MoNiAu₂ in P4mm, no. 99 | r2SCAN+SOC (remark: doubtful: the cell's symmetry or starting geometry may have kept it from a lower structure) | density of states within about 0.4 eV of the Fermi energy 0.667 states/eV per atom
CdHg2Zn2Te5 in R3m, (010) surface, 8.9 Å film | mBEEF (remark: doubtful: it includes the strain energy of another functional's geometry) | surface energy per unit area 0.16 J/m²
Re₃SnS₄Te₄ in R3m, no. 160, point defect Se_{S} (next to 3 Re), 1/16 substitution | HSE06 (remark: doubtful: it includes the strain energy of another functional's geometry) | substitution energy 0.29 eV
MAX-phase niobium gallium carbide, point defect Si_{C}, 1/8 substitution | r2SCAN-L | density of states within about 0.4 eV of the Fermi energy 0.459 states/eV per atom